Simulation summary

r2SCAN, harmonic gives Cd<sub>2</sub>Ta<sub>2</sub>O<sub>7</sub> [Fd-3m] (element: Cd) a single-axis r.m.s. atomic displacement √⟨u²⟩ of Cd at T = 298 K (r2SCAN meta-GGA) of 0.110 Å.